First-principles data

HSE06 + SOC run on monoclinic yttrium sesquioxide, holes finished: peak τ-scaled power factor σS²/τ at room temperature = 19 ×10¹⁰ W/(m K² s), peak τ-scaled power factor σS²/τ at 600 K = 30 ×10¹⁰ W/(m K² s), peak τ-scaled power factor σS²/τ at 900 K = 32 ×10¹⁰ W/(m K² s)